Computed values

Formula & Space group & Case & Functional & Remark & ¹³⁹La isotropic hyperfine coupling constant [MHz] & ¹³⁹La dipolar hyperfine term A$_{dip}$ (A∥ = A$_{iso}$ + 2A_dip) [MHz] \\
\hline
hexagonal La2O3 & P-3m1 & Hf on La's site next to a vacancy of La, charge -3, spin 1/2, about C1 symmetry, nucleus: La with 7 O at 2.32 to 2.76 Å, 3.86 Å from the atom with the most spin & PBEsol on HSE06 geometries & not fully relaxed; probably depends on the cell's size; the isotropic part lacks core polarization & 20.9 & -0.38 \\
monoclinic HfO2 & P21/c & La on Hf's site next to Lu on Hf's site, charge -1, spin 1/2, about C1 symmetry, nucleus: La with 7 O at 2.24 to 2.45 Å, part of the defect, 2.3 Å from the atom with the most spin & PBEsol on HSE06 geometries & this charge is never the stable one; the isotropic part lacks core polarization & 129 & 58.1 \\